m-hafnia, N_O–Ti_Hf pair, defect charge +3, O site with CN = 3, host d(O–Hf) = 2.04–2.14 Å by DFT-r2SCAN (remark: such values missed their lab check, which had only other elements) -> initial-state chemical shift of the hafnium 4f binding energy for one atom 2.9 Å from the centre of the defect, referenced to the perfect lattice 0.69 eV, initial-state chemical shift of the hafnium 4f binding energy for one atom 3.0 Å from the centre of the defect, referenced to the perfect lattice 0.71 eV, initial-state chemical shift of the hafnium 4f binding energy for one atom 3.3 Å from the centre of the defect, referenced to the perfect lattice 0.91 eV